Calculated properties

triclinic Ag3Al4AuS2Te6 (P1) was studied in PET-OMAD-S+D3(BJ) (machine-learned potential) (remark: doubtful: the cell and its end members may not have kept one structure), where its energy of mixing from Ag2Al2STe3 and Au2Al2STe3 in the P1 structure equals 5.449 meV/atom.